DFT results

F₈Fe₂Hf(110) surface (I-42m), 7.0-Å-thick slab / SOGGA / magnetic moment 0.73 μB per atom
NpNi2Ge2 (I4/mmm), (100) surface, 4.0 Å film / rVV10 (remark: not the ground state) / magnetic moment 0.84 μB per atom
Co₆TaTi₅(010) surface (Cmmm), 6.3-Å-thick slab / r2SCAN+rVV10 (remark: doubtful) / magnetic moment 0.13 μB per atom
CuMn₄S₈(001) surface (F-43m), 9.2-Å-thick slab / HSE (remark: not the ground state) / magnetic moment 1.00 μB per atom
PbSb2O6-type MnO₆Sb₂(11-20) surface, 10.4-Å-thick slab / GGA-PBEsol / magnetic moment 0.53 μB per atom
Co₄InO₈(001) surface (F-43m), 4.1-Å-thick slab / HSE12 / magnetic moment 0.08 μB per atom
CoCu₈ (I4/mmm) / GGA-PBEsol / magnetic moment 0.12 μB per atom
Al₄Ir₂Mn(0001) surface (R-3m), 20.1-Å-thick slab / PBEsol+SOC / magnetic moment 0.45 μB per atom